## tetragonal BaPt2S3 [P41212, No. 92], +1.6% biaxial strain in the (001) plane, other dimensions held
PBE results
mean nearest-neighbour (NN) spacing: 2.486 Å
shortest Pt–X distance (X in the first shell): 2.332 Å
maximum first-shell bond length around platinum: 2.360 Å

## CaCuTiO4 [I4mm], on the lattice of SrCuTiO4
PBE results
mean nearest-neighbour (NN) spacing: 2.022 Å
average distance from the Ca site to its 8 nearest neighbors: 2.534 Å

## LaNi2Si3 [P6/mmm], +2.4% biaxial strain in the (0001) plane, other dimensions held
PBEsol results
mean nearest-neighbour (NN) spacing: 2.551 Å
shortest La–X distance (X in the first shell): 3.069 Å
maximum first-shell bond length around lanthanum: 3.271 Å

## orthorhombic Co3Au3Sn2 [Pmm2, No. 25], on the lattice of Co3Cu3Sn2
PBEsol results
mean nearest-neighbour (NN) spacing: 2.525 Å
average distance from the Au site to its 12 nearest neighbors: 2.650 Å

## trigonal ZrSeTe [P3m1, No. 156], on the lattice of PtSeTe
PBE+D3(BJ) results
mean nearest-neighbour (NN) spacing: 2.643 Å
average distance from the Zr site to its 6 nearest neighbors: 2.679 Å

## monoclinic ordered AlP0.25As0.75 [Cm, No. 8], on the lattice of Ga4PAs3
r²SCAN results
mean nearest-neighbour (NN) spacing: 2.410 Å
average distance from the Al site to its 4 nearest neighbors: 2.430 Å

## Mo2SeS3, sheet, +0.8% biaxial strain in its plane
LDA results
mean nearest-neighbour (NN) spacing: 2.398 Å
thickness t measured between outermost atomic centres: 3.236 Å
shortest Mo–X distance (X in the first shell): 2.374 Å
maximum first-shell bond length around molybdenum: 2.503 Å

## orthorhombic ordered Hf0.25Zr0.75O2 [Pmm2, No. 25], +6.75% shear strain between [100] and [010]
PBE results
mean nearest-neighbour (NN) spacing: 2.070 Å
shortest Zr–X distance (X in the first shell): 2.071 Å
maximum first-shell bond length around zirconium: 2.078 Å

## Mn2Fe3Ni5 [P2/m], +3% biaxial strain in the (001) plane, other dimensions held
PBE results
mean nearest-neighbour (NN) spacing: 2.538 Å
shortest Ni–X distance (X in the first shell): 2.518 Å
maximum first-shell bond length around nickel: 2.676 Å

## HfTiGe2 [Cmmm], +2.25% biaxial strain in the (100) plane, other dimensions held
PBEsol results
mean nearest-neighbour (NN) spacing: 2.664 Å
shortest Hf–X distance (X in the first shell): 2.757 Å
maximum first-shell bond length around hafnium: 3.150 Å

## Sr2H2ClBr [P4mm], +6.75% shear strain between [110] and [001]
PBEsol results
mean nearest-neighbour (NN) spacing: 2.634 Å
shortest H–X distance (X in the first shell): 2.430 Å
maximum first-shell bond length around hydrogen: 2.505 Å

## GeSb2Se4, ultrathin sheet, -1.6% biaxial strain in its plane
rev-vdW-DF2 results
mean nearest-neighbour (NN) spacing: 2.770 Å
thickness t measured between outermost atomic centres: 10.71 Å
shortest Se–X distance (X in the first shell): 2.620 Å
maximum first-shell bond length around selenium: 2.987 Å

## HfSnO2 [P321], on the lattice of HfTiO2
PBEsol results
mean nearest-neighbour (NN) spacing: 2.114 Å
average Sn-site bond length (first coordination sphere): 2.165 Å

## Fe [I4/mmm], +1.12% shear strain between [110] and [001]
PBE results
mean nearest-neighbour (NN) spacing: 2.430 Å
shortest Fe–X distance (X in the first shell): 2.430 Å
maximum first-shell bond length around iron: 2.539 Å

## monoclinic LiZr2S4 [C2/m, No. 12], -3.6% biaxial strain in the (100) plane, other dimensions held
r²SCAN results
mean nearest-neighbour (NN) spacing: 2.537 Å
shortest S–X distance (X in the first shell): 2.529 Å
maximum first-shell bond length around sulfur: 2.581 Å

## rhombohedral InGa2Al2P5 [R3m, No. 160], +3% biaxial strain in the (11-20) plane, other dimensions held
PBEsol results
mean nearest-neighbour (NN) spacing: 2.427 Å
shortest P–X distance (X in the first shell): 2.409 Å
maximum first-shell bond length around phosphorus: 2.604 Å

## CrAsO4 [I-4], on the lattice of AlAsO4
PBE results
remark: doubtful
mean nearest-neighbour (NN) spacing: 1.743 Å

## CoPt3SiGe3 [Pm], on the lattice of CoNi3SiGe3
PBEsol results
mean nearest-neighbour (NN) spacing: 2.306 Å
average distance from the Pt site to its 10 nearest neighbors: 2.550 Å

## rhombohedral GaAlO3 [R32, No. 155], +3.6% uniaxial strain along [0001], other dimensions held
PBE results
mean nearest-neighbour (NN) spacing: 1.932 Å
shortest Al–X distance (X in the first shell): 1.906 Å
maximum first-shell bond length around aluminum: 2.029 Å

## orthorhombic InAlAsSb [Pmm2, No. 25], +1% biaxial strain in the (001) plane, other dimensions held
PBE results
mean nearest-neighbour (NN) spacing: 2.631 Å
shortest Al–X distance (X in the first shell): 2.564 Å
maximum first-shell bond length around aluminum: 2.691 Å

## cubic ordered InSb0.25As0.75 [P-43m, No. 215], +1.12% shear strain between [110] and [001]
PBEsol results
mean nearest-neighbour (NN) spacing: 2.670 Å
shortest In–X distance (X in the first shell): 2.655 Å
maximum first-shell bond length around indium: 2.776 Å

## orthorhombic Sr3PbF8 [Cmmm, No. 65], on the lattice of Ca3PbF8
PBE results
mean nearest-neighbour (NN) spacing: 2.428 Å
average distance from the Sr site to its 8 nearest neighbors: 2.430 Å

## orthorhombic Cd2Zn2Se3Te [Pmm2, No. 25], +3.6% shear strain between [001] and [010]
PBE results
mean nearest-neighbour (NN) spacing: 2.564 Å
shortest Te–X distance (X in the first shell): 2.656 Å
maximum first-shell bond length around tellurium: 2.816 Å

## cubic MoGa [P213, No. 198], on the lattice of MoSi
r²SCAN results
mean nearest-neighbour (NN) spacing: 2.481 Å
average distance from the Ga site to its 13 nearest neighbors: 2.787 Å